Calculated properties

F-43m BAs with [Sn_B] = 1.1×10²¹ cm⁻³ (3.12% of B sites) (periodic dopants in the neutral charge state, lattice vectors of the r2SCAN-relaxed undoped host, spin-orbit effects omitted) was studied in HSE06 on r2SCAN geometries (remark: not checked against measurements), where its band velocity relative to the undoped band's (corrected for the array's band folding, at the Fermi surface) equals 0.97, its spectral weight kept by the unfolded band (at the Fermi surface) equals 83 %, its share of the band on Sn (at the Fermi surface) equals 7.8 % and its share of the band on the replaced atom before doping (at the Fermi surface) equals 1.4 %.
Within HSE06 on r2SCAN geometries, heavily doped InAs (F-43m) with 3.12% substitution of As by Cl ([Cl] = 5.6×10²⁰ cm⁻³) (periodic array of neutral dopants, at the undoped r2SCAN+rVV10 lattice, site symmetry mm2, no spin-orbit coupling) (remark: not checked against measurements; the host is distorted throughout the cell) is found to have a band velocity relative to the undoped band's (corrected for the array's band folding, conduction band, at the level that one electron per dopant would reach) of 0.84, a spectral weight kept by the unfolded band (conduction band, at the level that one electron per dopant would reach) of 77 %, a share of the band on Cl (conduction band, at the level that one electron per dopant would reach) of 0.4 % and a share of the band on the replaced atom before doping (conduction band, at the level that one electron per dopant would reach) of 1.1 %.
AlN (space group P63mc) doped with 1.3×10²¹ cm⁻³ Ga (2.78% of the Al sublattice) (periodic dopants in the neutral charge state, lattice vectors of the r2SCAN-relaxed undoped host, spin-orbit effects omitted) was studied in r2SCAN meta-GGA (remark: not checked against measurements), where its band velocity relative to the undoped band's (corrected for the array's band folding, conduction band, at the level that one electron per dopant would reach) equals 1, its spectral weight kept by the unfolded band (conduction band, at the level that one electron per dopant would reach) equals 96 %, its share of the band on Ga (conduction band, at the level that one electron per dopant would reach) equals 5.9 % and its share of the band on the replaced atom before doping (conduction band, at the level that one electron per dopant would reach) equals 1.8 %.
Within r2SCAN meta-GGA, Sb_Ga-doped α-Ga2O3 (R-3c) at 6.25% Ga-site occupancy (2.6×10^21 cm^-3) (periodic dopants in the neutral charge state, lattice vectors of the r2SCAN-relaxed undoped host, spin-orbit effects omitted) (remark: not checked against measurements) is found to have a band velocity relative to the undoped band's (corrected for the array's band folding, conduction band, at the level that one electron per dopant would reach) of 0.91, a spectral weight kept by the unfolded band (conduction band, at the level that one electron per dopant would reach) of 70 %, a share of the band on Sb (conduction band, at the level that one electron per dopant would reach) of 11 % and a share of the band on the replaced atom before doping (conduction band, at the level that one electron per dopant would reach) of 3.2 %.
In2O3 (Ia-3) doped on O sites at an atomic ratio S/(S + O) = 4.17% (1.9×10²¹ cm⁻³) (periodic dopants in the neutral charge state, lattice vectors of the r2SCAN-relaxed undoped host, spin-orbit effects omitted) was studied in r2SCAN meta-GGA (remark: not checked against measurements), where its band velocity relative to the undoped band's (corrected for the array's band folding, conduction band, at the level that one electron per dopant would reach) equals 0.99, its spectral weight kept by the unfolded band (conduction band, at the level that one electron per dopant would reach) equals 95 %, its share of the band on S (conduction band, at the level that one electron per dopant would reach) equals 2.7 % and its share of the band on the replaced atom before doping (conduction band, at the level that one electron per dopant would reach) equals 1.9 %.
heavily doped AlSb (F-43m) with 3.12% substitution of Al by Zn ([Zn] = 5.4×10²⁰ cm⁻³) (periodic doping, neutral charge state, lattice vectors held at pristine r2SCAN+rVV10 values, SOC off) was studied in LAK on r2SCAN geometries (remark: not checked against measurements), where its band velocity relative to the undoped band's (corrected for the array's band folding, at the Fermi surface) equals 1, its spectral weight kept by the unfolded band (at the Fermi surface) equals 91 %, its share of the band on Zn (at the Fermi surface) equals 2.4 % and its share of the band on the replaced atom before doping (at the Fermi surface) equals 0.5 %.
3C-SiC (F-43m) with Mn on 3.12% of the Si sites (1.5×10²¹ cm⁻³) (periodic array of neutral dopants, at the undoped r2SCAN lattice, no spin-orbit coupling) was studied in LAK on r2SCAN geometries (remark: not checked against measurements), where its band velocity relative to the undoped band's (corrected for the array's band folding, conduction band, at the level that one electron per dopant would reach) equals 0.84, its spectral weight kept by the unfolded band (conduction band, at the level that one electron per dopant would reach) equals 75 %, its share of the band on Mn (conduction band, at the level that one electron per dopant would reach) equals 22 % and its share of the band on the replaced atom before doping (conduction band, at the level that one electron per dopant would reach) equals 2.3 %.
Within LAK on r2SCAN geometries, cubic In2O3 (space group Ia-3) in which Br replaces 1.04% of the O atoms (4.8×10²⁰ cm⁻³) (periodic dopants in the neutral charge state, lattice vectors of the r2SCAN-relaxed undoped host, spin-orbit effects omitted) (remark: not checked against measurements) is found to have a band velocity relative to the undoped band's (corrected for the array's band folding, at the Fermi surface) of 1, a spectral weight kept by the unfolded band (at the Fermi surface) of 99 %, a share of the band on Br (at the Fermi surface) of 0.5 % and a share of the band on the replaced atom before doping (at the Fermi surface) of 0.4 %.
Within HSE06 on r2SCAN geometries, GaN (space group P63mc) doped with 1.2×10²¹ cm⁻³ In (2.78% of the Ga sublattice) (periodic dopants in the neutral charge state, lattice vectors of the r2SCAN-relaxed undoped host, spin-orbit effects omitted) (remark: not checked against measurements) is found to have a band velocity relative to the undoped band's (corrected for the array's band folding, conduction band, at the level that one electron per dopant would reach) of 0.99, a spectral weight kept by the unfolded band (conduction band, at the level that one electron per dopant would reach) of 98 %, a share of the band on In (conduction band, at the level that one electron per dopant would reach) of 3.0 % and a share of the band on the replaced atom before doping (conduction band, at the level that one electron per dopant would reach) of 1.0 %.
the P-4m2 phase of GaAlAs2 with beryllium substituted for 6.25% of its gallium atoms (6.8×10²⁰ dopants per cm³) (long-range-ordered alloy, regularly spaced neutral dopants, constrained to the pristine r2SCAN cell, no SO coupling) was studied in LAK on r2SCAN geometries (remark: not checked against measurements), where its band velocity relative to the undoped band's (corrected for the array's band folding, at the Fermi surface) equals 0.99, its spectral weight kept by the unfolded band (at the Fermi surface) equals 99 %, its share of the band on Be (at the Fermi surface) equals 0.9 % and its share of the band on the replaced atom before doping (at the Fermi surface) equals 0.9 %.
3C-SiC (F-43m) with O on 1.56% of the Si sites (7.6×10²⁰ cm⁻³) (periodic array of neutral dopants, at the undoped r2SCAN lattice, site symmetry mm2, no spin-orbit coupling) was studied in LAK on r2SCAN geometries (remark: not checked against measurements), where its band velocity relative to the undoped band's (corrected for the array's band folding, conduction band, at the level that one electron per dopant would reach) equals 0.94, its spectral weight kept by the unfolded band (conduction band, at the level that one electron per dopant would reach) equals 93 %, its share of the band on O (conduction band, at the level that one electron per dopant would reach) equals 1.0 % and its share of the band on the replaced atom before doping (conduction band, at the level that one electron per dopant would reach) equals 1.2 %.
Within TASK on r2SCAN geometries, InAs (F-43m) with Sc on 1.56% of the In sites (2.8×10²⁰ cm⁻³) (periodic array of neutral dopants, at the undoped r2SCAN+rVV10 lattice, no spin-orbit coupling) (remark: not checked against measurements) is found to have a band velocity relative to the undoped band's (corrected for the array's band folding, conduction band, at the level that one electron per dopant would reach) of 0.95, a spectral weight kept by the unfolded band (conduction band, at the level that one electron per dopant would reach) of 95 %, a share of the band on Sc (conduction band, at the level that one electron per dopant would reach) of 1.6 % and a share of the band on the replaced atom before doping (conduction band, at the level that one electron per dopant would reach) of 0.9 %.